{"formula": "tetragonal LaCuN", "sg": "P4/nmm", "xc": "HISS", "calculated band gap [eV]": 0.00}
{"formula": "trigonal K2AgRhH6", "sg": "P-3m1", "case": "constrained to the Rb2AgRhH6 lattice", "xc": "GW (G0W0@HSE06)", "calculated band gap [eV]": 4.53}
{"formula": "tetragonal CaNiC", "sg": "P42/mmc", "xc": "HSE12s", "calculated band gap [eV]": 0.00}
{"formula": "hexagonal NbPtCu", "sg": "P-6m2", "xc": "DFT (PBEsol)", "calculated band gap [eV]": 0.00}
{"formula": "monoclinic Zr4Fe2Pt2Bi3Sb", "sg": "C2", "xc": "r2SCAN-L", "calculated band gap [eV]": 1.02}
{"formula": "monoclinic La2LuScO6", "sg": "P21/c", "xc": "optB86b-vdW", "calculated band gap [eV]": 4.01}
{"formula": "monoclinic Cs2Na3LiAsP", "sg": "Pm", "xc": "HSE06 hybrid DFT", "calculated band gap [eV]": 0.93}
{"formula": "MnPd2PtO6", "sg": "Cmmm", "xc": "PBEsol+SOC", "calculated band gap [eV]": 0.00}
{"formula": "monoclinic potassium hydrosulfide", "sg": "P21/m", "xc": "GW (G0W0@r2SCAN)", "calculated band gap [eV]": 5.93}
{"formula": "KRbH2F4", "sg": "I422", "case": "at 8 GPa", "xc": "HSE06 hybrid DFT", "calculated band gap [eV]": 9.85}
{"formula": "orthorhombic TaWNb4", "sg": "Cmmm", "xc": "HSE12s", "calculated band gap [eV]": 0.00}
{"formula": "rhombohedral ordered Ba0.5Ca0.5F", "sg": "R-3m", "case": "uniaxially strained by +1.6% along [11-20]", "xc": "r2SCAN meta-GGA", "calculated band gap [eV]": 0.00}
{"formula": "orthorhombic Ru3Al5", "sg": "Pmm2", "xc": "HSE06 hybrid DFT", "calculated band gap [eV]": 0.00}
{"formula": "rhombohedral RbLaIn2Cl6", "sg": "R3", "case": "+1.6% equibiaxial strain in (10-10), other strain components zero", "xc": "r2SCAN+rVV10+SOC", "remark": "doubtful: it relaxed to a cell whose proportions differ from the given one's by over 8%", "calculated band gap [eV]": 3.52}
{"formula": "CaCd2ZnSe4", "sg": "R3m", "case": "at 2 GPa", "xc": "r2SCAN meta-GGA", "calculated band gap [eV]": 1.36}
{"formula": "rhombohedral ordered In0.25Ga0.75Sb", "sg": "R3m", "xc": "HSE06 hybrid DFT", "calculated band gap [eV]": 0.34, "experimental value": "In0.25Ga0.75Sb (alloy, F-43m): band gap 0.5 eV (polycrystal, 300 K, electrical and optical)"}